First-principles data

At the r2SCAN+rVV10 level, the reaction Al-O + HCl → Al-Cl + H-O of one molecule with one Al-O bond in Al2O3 in non-crystalline form (at one 1.77 Å bond picked for a low transition state, with the attacked Al bonded to 4 O, and the leaving O to 3 Al at angles of 91° and 138° to the bond, in the product) (remark: a learned potential made the glass; other bonds change too; the molecule falls apart with next to no barrier; the attacked bond doesn't fully break) shows a Bader charge of the attacked Al of 2.50 e, a Bader charge of the leaving O of -1.51 e, a Bader charge of the molecule's Cl of -0.84 e and a Bader charge of the transferred H of 0.62 e.